## Fe2Cr3O12 (P21/c)
HSE06 results
remark: not the ground state
calculated bandgap energy: 2.69 eV

## A7 P (R-3m), -1% uniaxial strain along [1-100]
rev-vdW-DF2 results
calculated bandgap energy: 0.00 eV
experimental value: unstrained P (black phosphorus, Cmce): band gap 0.3 eV (direct)

## Pb2CdSSe2 (I4mm, no. 107), +1.6% (001) biaxial strain
HSE06 results
calculated bandgap energy: 0.65 eV

## Ba2Bi2O5 (Ima2, no. 46), -4.5% (001) biaxial strain
DD-r2SCANH results
calculated bandgap energy: 2.72 eV

## Ba2TlNbO6 (I4/m, no. 87)
r2SCANh results
calculated bandgap energy: 3.45 eV

## In2AlGaS4 (C2, no. 5), ordering with C2 symmetry, 100% of pairs unlike
MS-B86bl results
calculated bandgap energy: 0.78 eV

## Zr2CoNiSi2 (C2/m, no. 12), uniaxially strained by -1.5% along [100]
HSE12s results
calculated bandgap energy: 0.00 eV

## TiGeO4 (I-4), +1.5% biaxial strain in the (001) plane, other dimensions held
revTPSS results
calculated bandgap energy: 4.61 eV

## valentinite (Sb2O3)
HSE06@PBE results
calculated bandgap energy: 2.79 eV
experimental value: optical gap 3.3 eV (orthorhombic)

## Sn2ZrPbO6 (P4mm, no. 99), P = 7.5 GPa
HSE12 results
calculated bandgap energy: 3.02 eV

## ZrTa2Ti3Sn3 (Amm2), on the lattice of Hf2ZrTi3Sn3
HISS results
calculated bandgap energy: 0.00 eV

## CoNiZnO4 (Imma), at 2.5 GPa
BEEF-vdW results
calculated bandgap energy: 0.00 eV

## In8AlGaP6Sb4 (C2), +3% shear strain between [100] and [010]
HSE03+SOC results
calculated bandgap energy: 0.34 eV

## Cu2In2Te3S (C2, no. 5), uniaxially strained by +0.8% along [001]
HSE06 results
calculated bandgap energy: 1.02 eV

## Pt5NiZn4 (P4/mmm, no. 123)
WC results
calculated bandgap energy: 0.00 eV

## MnFe2Cd (P4/mmm, no. 123)
PBEsol+DMFT results
calculated bandgap energy: 0.00 eV